DFT results

r²SCAN gives cubic NbAu7 (space group Fm-3m) an energy of formation of 0.1 eV/atom.
r²SCAN gives triclinic Te20O41 (space group P1) a shear modulus of 27 GPa and a Young's modulus of 61 GPa.
r2SCAN+rVV10 gives monoclinic TaPt2S4 (space group C2/m) a volume of 21 Å³/atom.
r²SCAN predicts that the (0 0 1) face of tetragonal CsBaTa2O6F (space group P4/mmm) has an ionization energy of 4.0 eV.